Calculated properties

DFT-PBEsol gives VMnIn in I4mm a heat of formation of 0.05 eV/atom.